- wurtzite gallium(III) nitride (space group P6$_{3}$mc, no. 186), vacancy–manganese complex ($\mathrm{V_{N}}$–$\mathrm{Mn_{Ga}}$), charge +1, spin 2, about Cs symmetry, nucleus: Ga with 3 N at 1.93 to 1.95 Å, 3.26 Å from the atom with the most spin, mean of 2 alike: DD-PBE0 on HSE06 geometries ⁶⁹Ga nuclear quadrupole coupling eQV_zz/h 41.7 MHz, integrated spin magnetization in the atom's Voronoi volume 0.024 electrons
- β-gallia (space group C2/m, no. 12), tin–beryllium complex ($\mathrm{Sn_{Ga}}$–$\mathrm{Be_{Ga}}$), charge +1, spin 1/2, on the Ga site with 4 O at a mean 1.84 Å and the Ga site with 6 O at a mean 2.00 Å, about Cs symmetry, nucleus: Ga with 4 O at 1.83 to 1.88 Å, 4.39 Å from the atom with the most spin: r2SCAN on HSE06 geometries ⁶⁹Ga nuclear quadrupole coupling eQV_zz/h 17.3 MHz, integrated spin magnetization in the atom's Voronoi volume 0.000 electrons